First-principles data

Within HSE06, InAlGa2S6 (space group Cm) is found to have a computed bandgap of 2.26 eV.